| formula | space group | method | lattice parameter a [Å] | length of lattice vector b [Å] | c lattice constant [Å] |
|---|---|---|---|---|---|
| SnSiO₄ | P2 | GGA-PBEsol | 5.739 | 5.274 | 8.401 |